| Compound | Symmetry | Theory | Volume [Å3/atom] |
|---|---|---|---|
| Lu3AlN | Pm-3m | DFT (r2SCAN) | 19.6 |
| Li12Ge2S5 | R-3m | r2SCANh | 15.9 |